Calculated properties

Crystal; Space group; Case; Method; Remark; Result
AgAl7; P4/mmm; neutral Al interstitial, 32-atom cell; PBEsol; -; electronic DOS in a window of about ±0.4 eV centered on the Fermi energy 0.362 states/eV per atom
TaMo7Ga4C4; Aem2; far pair; PBEsol; -; "electronic DOS in a window of about ±0.4 eV centered on the Fermi energy 0.572 states/eV per atom; E(pair) − E(isolated defects) 0.018 eV"
MnCo2Ge; P4/mmm, #123; Si_Ge, 25% Si doping; HSEsol; -; "electronic DOS in a window of about ±0.4 eV centered on the Fermi energy 0.388 states/eV per atom; near-E_F spin polarization -32.54 %"
AlInCu; Ima2; -; MS1; -; electronic DOS in a window of about ±0.4 eV centered on the Fermi energy 0.341 states/eV per atom
SrAuAs; P-6m2, #187; Hg_Au (site 2 of 2), on 1 of 12 sublattice sites; PBEsol; -; electronic DOS in a window of about ±0.4 eV centered on the Fermi energy 0.182 states/eV per atom
Ag2V3S6Te; P-62m; N substituting for S (4-fold site), 16.7% N; r2SCAN; -; electronic DOS in a window of about ±0.4 eV centered on the Fermi energy 0.491 states/eV per atom
La2Ir3CuP4; P-4m2, #115; neutral B_i, calculated in a cell of 30 atoms; HSE06; -; electronic DOS in a window of about ±0.4 eV centered on the Fermi energy 0.262 states/eV per atom
Ag5In; R3m; -; HSE06; doubtful; electronic DOS in a window of about ±0.4 eV centered on the Fermi energy 0.214 states/eV per atom
Sc5Ga2Si; Fmmm, #69; neutral Sc_Ga, calculated in a cell of 32 atoms; MS0; -; electronic DOS in a window of about ±0.4 eV centered on the Fermi energy 0.954 states/eV per atom
Sb3AsTe3; C2/m, #12; neutral V_Te (site 1 of 3), calculated in a cell of 42 atoms; LDA; -; electronic DOS in a window of about ±0.4 eV centered on the Fermi energy 0.238 states/eV per atom
ZrMnIr; C2/m, #12; Re_Mn, on 1 of 12 sublattice sites; PBEsol; -; "electronic DOS in a window of about ±0.4 eV centered on the Fermi energy 0.923 states/eV per atom; near-E_F spin polarization -0.66 %; total spin moment m_s of the cell 1.246 Bohr magnetons; max. atomic spin moment m_s 2.255 Bohr magnetons"
TiTaN; P3m1, #156; Zr_Ti, 25% Zr doping; r2SCAN; -; electronic DOS in a window of about ±0.4 eV centered on the Fermi energy 0.306 states/eV per atom
Al4Zr2C5; R-3m, #166; P_C (next to 5 Al), 20% P doping; MVS; -; electronic DOS in a window of about ±0.4 eV centered on the Fermi energy 0.123 states/eV per atom
Hf3TiN4; Cmmm; Zr substituting for Hf (site 2 of 2), 8.33% Zr; N12; -; electronic DOS in a window of about ±0.4 eV centered on the Fermi energy 0.397 states/eV per atom
Hf3TaRu4; P4/mmm, #123; -; r2SCAN+SOC; -; electronic DOS in a window of about ±0.4 eV centered on the Fermi energy 0.558 states/eV per atom
PtZn2Al; P6_3/mmc, #194; Si_Al, on 1 of 8 sublattice sites; GAM; -; electronic DOS in a window of about ±0.4 eV centered on the Fermi energy 0.210 states/eV per atom
CuNi2AlTe4; I-4, #82; -; BEEF-vdW; -; "electronic DOS in a window of about ±0.4 eV centered on the Fermi energy 0.814 states/eV per atom; formation energy referenced to the I-42m phases of Cu3AlTe4 and Ni3AlTe4 3.001 meV atom⁻¹"
Pd2Te3; P-3m1, #164; neutral Te_i, calculated in a cell of 30 atoms; HSE06; -; electronic DOS in a window of about ±0.4 eV centered on the Fermi energy 0.442 states/eV per atom
Ru5Si3; Pbam, #55; Fe_Ru (next to 7 Ru and 6 Si), on 1 of 20 sublattice sites; HSE03; -; "electronic DOS in a window of about ±0.4 eV centered on the Fermi energy 0.426 states/eV per atom; near-E_F spin polarization 0.98 %; total spin moment m_s of the cell 3.311 Bohr magnetons; max. atomic spin moment m_s 3.253 Bohr magnetons"
ordered Ga0.7Al0.3; P-1, #2; -; LDA; -; electronic DOS in a window of about ±0.4 eV centered on the Fermi energy 0.392 states/eV per atom
Sc3RuAl3Sn2; P-62m, #189; Lu_Sc, on 1 of 9 sublattice sites; rev-vdW-DF2; -; electronic DOS in a window of about ±0.4 eV centered on the Fermi energy 0.365 states/eV per atom
MgScAu2Si2; Amm2, #38; -; mBEEF; -; electronic DOS in a window of about ±0.4 eV centered on the Fermi energy 0.305 states/eV per atom
LaPd8In2; P-1; -; r2SCAN+SOC; -; electronic DOS in a window of about ±0.4 eV centered on the Fermi energy 0.401 states/eV per atom
Sc3AsS2; Immm; -; rMS-RPBEl; -; electronic DOS in a window of about ±0.4 eV centered on the Fermi energy 0.432 states/eV per atom
Hf3Ni4Ge2Si2; C2/m, #12; In_Si, on 1 of 6 sublattice sites; PBEsol; -; electronic DOS in a window of about ±0.4 eV centered on the Fermi energy 0.409 states/eV per atom
Ta7VC8; P-1, #2; B_C (site 4 of 4), on 1 of 16 sublattice sites; PBEsol; -; electronic DOS in a window of about ±0.4 eV centered on the Fermi energy 0.343 states/eV per atom
V4GaS8; F-43m; -; PBEsol; -; electronic DOS in a window of about ±0.4 eV centered on the Fermi energy 0.640 states/eV per atom
Sr2Pt4Zn3Al; P-4m2; neutral Zn vacancy (4-fold site), 40-atom cell; r2SCAN; -; electronic DOS in a window of about ±0.4 eV centered on the Fermi energy 0.317 states/eV per atom
LaTiPO; P4/nmm; -; MS-PBEl; -; electronic DOS in a window of about ±0.4 eV centered on the Fermi energy 0.451 states/eV per atom
ScCu2Zn10; P-1, #2; neutral V_Zn (14-fold site), calculated in a cell of 26 atoms; HSE03; -; electronic DOS in a window of about ±0.4 eV centered on the Fermi energy 0.317 states/eV per atom
Mg6InSn; P4/mmm; -; TM; doubtful; electronic DOS in a window of about ±0.4 eV centered on the Fermi energy 0.437 states/eV per atom
Ru4Al23Pb; Cm, #8; -; r2SCAN; -; electronic DOS in a window of about ±0.4 eV centered on the Fermi energy 0.273 states/eV per atom